Compound, Symmetry, Functional, Result
monoclinic TlAcO3, #11, DFT (r2SCAN), bulk over shear modulus 2.69; longitudinal sound speed 4.02 km/s; transverse sound speed 2.00 km/s; mean sound speed 2.25 km/s; Debye temperature 249 K; minimum lattice thermal conductivity 0.62 W/(m K)
triclinic C12H9N3O2S, #2, r²SCAN+rVV10, electron density of states mass 8.3 m_e; effective density of conduction states at 300 K 6e+20 per cm³; distance to the next conduction band 0.11 eV; hole mass 21 m_e; hole density of states mass 15 m_e; effective density of valence states at 300 K 1.4e+21 per cm³